Simulation summary

Compound & Case & Method & Remark & Result \\
\hline
Ga2O3 in the amorphous state & reaction Ga-O + H2 → Ga-H + H-O of one molecule with one Ga-O bond, for one representative 1.84 Å Ga–O bond, attacked Ga coordinated by 5 O, leaving O by 3 Ga, at 99° and 129° to the breaking bond & r2SCAN+rVV10 & a learned potential made the glass; other bonds change too; reducing the cations instead may be far more favourable; the attacked bond doesn't fully break & change in zero-point energy from the isolated gas molecule and empty glass to the transition state 0.12 eV \\
amorphous Si2N2O with 1.7 NH2, 3.4 OH and 3.4 NH per nm² & etch step (*N)(*O)2Si(NH2) + HCl(g) → (*O)2SiCl(NH2) + *NH (HCl breaking the Si-N back bond), at the Si that starts bonded to O at 1.63, O at 1.64, N at 1.71 and N at 1.72 Å, whose 1.72 Å bond breaks, 1.18 nm² cell & r2SCAN+rVV10 & one patch of a glass that a learned potential made; one site of one small amorphous model; the surface is metastable, as it has a lower form & vibrational zero-point correction to the saddle-point energy relative to the infinitely separated reactants 0.01 eV \\
Y2O3 in the amorphous state & reaction Y-O + H2 → Y-H + H-O of one molecule with one Y-O bond, for one 2.29 Å Y–O bond chosen for its low-energy transition state, attacked Y coordinated by 6 O, leaving O by 3 Y, Y–O–Y angles 104° and 151° to that bond & r2SCAN+rVV10 & a learned potential made the glass; the attacked bond doesn't fully break & change in zero-point energy from the isolated gas molecule and empty glass to the transition state 0.13 eV \\
amorphous GeSe2 & reaction Se-Se + HBr → Se-Br + H-Se of one molecule with one Se-Se bond, at one 2.34 Å bond picked as typical, with the attacked Se bonded to 1 Se and 1 Ge, and the leaving Se to 1 Se and 1 Ge at an angle of 102° to the bond & r2SCAN+rVV10 & a learned potential made the glass; the highest of 2 saddles; the attacked bond doesn't fully break & change in zero-point energy from the isolated gas molecule and empty glass to the transition state 0.02 eV \\